DFT results

formula, space group, system, theory, remark, total spin moment m_s of the cell [μ_B], highest spin magnetic moment among all atomic sites [μ_B]
Na4 Np1 O5, "I4/m, no. 87", "Np_Na^0 defect, 30-atom cell", MS-PBEl, -, 9, 2.809
Al1 Fe2 Mn1, "I4/mmm, no. 139", "Cr_Fe defect, 1 in 16", r²SCAN, "doubtful: the moment doesn't fit the electron count, so bands are partly filled on this k-mesh", 5.028, 3.226